DFT results

1. GaCo2Zn [Fm-3m, no. 225]: MACE-MPA-0 (machine-learned potential) min. optical phonon freq. at Γ (imag. as negative) 180.8 cm-1